Formula  Symmetry  System  Method  Density of states N(E) averaged over approximately EF ± 0.2 eV [states/eV per atom]
YZr3C2S2  P3m1, no. 156  (11-20) surface plane, 6.9 Å film  r²SCAN  0.502